Simulation summary

* LiCuAl2Se4 (space group I-42m), Ge substituting for Al, 1 in 8: HSE06 (remark: doubtful) calculated widest DOS gap near the Fermi level EF 0.579 eV, net spin magnetisation per cell 0.500 μ_B, maximum site-projected spin moment 0.089 μ_B